DFT results

Calculations on NbTi (#65) (under biaxial strain of +2% in the (010) plane) with PBE yield a distance from titanium to the furthest atom in its first coordination sphere of 2.893 angstrom and a strain component in the direction normal to (010) of -2.336 %.

Calculations on NbTi3Si3Ge (Pm) (-1% uniaxial strain along [100]) with PBEsol yield a distance from titanium to the furthest atom in its first coordination sphere of 3.003 angstrom and an average transverse strain of 0.250 %.

Calculations on VTi3Si8 (#21) with PBEsol yield a distance from titanium to the furthest atom in its first coordination sphere of 2.740 angstrom.

With PBE, we obtain for HfTi3O8 (C2/m) (+1.2% biaxial strain in the (001) plane) a distance from titanium to the furthest atom in its first coordination sphere of 2.045 angstrom and a strain component in the direction normal to (001) of -1.442 %.

Calculations on TiWSi2 (#26) with PBEsol yield a distance from titanium to the furthest atom in its first coordination sphere of 2.599 angstrom.

Calculations on TiZrHf2O8 (#21) with PBEsol yield a distance from titanium to the furthest atom in its first coordination sphere of 2.032 angstrom.

With r2SCAN, we obtain for WTi2VS8 (Cmm2) (+1.2% biaxial strain in the (001) plane) a distance from titanium to the furthest atom in its first coordination sphere of 2.517 angstrom and a strain component in the direction normal to (001) of -0.859 %.

With PBE, we obtain for Ti2LaKO6 (#25) ([001] axis strained uniaxially by +2.4%) a distance from titanium to the furthest atom in its first coordination sphere of 2.288 angstrom and an average transverse strain of -0.425 %.

With PBE, we obtain for Ti2ZrO (#65) a distance from titanium to the furthest atom in its first coordination sphere of 2.092 angstrom.

With r2SCAN, we obtain for FeTi4S8 (#12) (under 5 GPa) a distance from titanium to the furthest atom in its first coordination sphere of 2.431 angstrom and a ΔV/V0 of -5.320 %.

Calculations on Na2TiO3 (C2/c) (+0.5% uniaxial strain along [001]) with PBEsol yield a distance from titanium to the furthest atom in its first coordination sphere of 2.012 angstrom and an average transverse strain of -0.058 %.

Calculations on MoTiSi2 (#26) with PBE yield a distance from titanium to the furthest atom in its first coordination sphere of 2.647 angstrom.